- SrMg5P4 in P-3m1, #164: optB86b-vdW m_h* (harmonic average over directions) 0.326 m0